## MgScCu2 (P63/mmc, hexagonal)
PET-OMAD-S (machine-learned potential) results
bulk modulus B0: 84 GPa

## CsScTe2 (Ama2, orthorhombic)
r2SCAN meta-GGA results
bulk modulus B0: 6 GPa

## OsSi4As4 (P1, triclinic)
DFT (PBEsol) results
bulk modulus B0: 114 GPa

## SrScTe3 (C2/m)
PET-OMat-S (machine-learned potential) results
bulk modulus B0: 28 GPa